Computed values

According to r²SCAN, cleavage through a sheet of interstitial H in the (111) plane of Al in Fm-3m (3.63 H per nm² or 1 per 4 primitive cells of the plane, neutral cell, cut between atomic planes 2.30 Å apart) (remark: not checked against measurements) has an ideal work of separation to form two relaxed surfaces of 1.522 J/m2.
According to r²SCAN+rVV10 on rescaled PBEsol geometries, cleavage fracture on (10-10) planes in cobalt in P6_3/mmc, No. 194 (interlayer spacing 1.42 Å at the cleavage plane) (remark: not checked against measurements) has a Griffith work of fracture after relaxation in a 1×1 in-plane cell (both fracture surfaces together) of 5.42 J/m2, an ideal work of separation W_sep to create two unrelaxed surfaces of 5.50 J/m2 and a maximum traction under rigid separation (estimated at the PBEsol peak-traction opening) of 34.1 GPa.